Simulation summary

Task: estimate the rev-vdW-DF2 result for a F adatom on bare RuO$_{2}$(110).
Answer: shortest distance to an Ru atom at the transition state of the lowest-barrier hop 2.23 Å, elevation above the unadsorbed surface's outermost atom at the activated state of the easiest hop 0.52 Å, q$_{Bader}$ at the saddle point of the easiest hop -0.63 e and absolute value of the Hirshfeld-projected spin moment on the adatom, easiest-hop TS 0.00 μ_B

Task: estimate the PBEsol result for Ni/Ru(10$\bar{1}$0) (single adatom).
Answer: nearest Ru neighbor distance at the minimum-energy binding site 2.44 Å, vertical distance above the outermost atom of the clean surface, at the minimum-energy site 1.36 Å, net atomic charge from Bader analysis at the most stable site 0.03 e and magnitude of the Hirshfeld atomic spin population N↑ − N↓ of the adatom at the minimum-energy site 0.00 μ_B

Task: estimate the rev-vdW-DF2 result for a Ti adatom on bare RuAl(110).
Answer: shortest distance to an Ru atom at the transition state of the lowest-barrier hop 2.01 Å, elevation above the unadsorbed surface's outermost atom at the activated state of the easiest hop 1.82 Å, q$_{Bader}$ at the saddle point of the easiest hop 0.85 e and absolute value of the Hirshfeld-projected spin moment on the adatom, easiest-hop TS 0.00 μ_B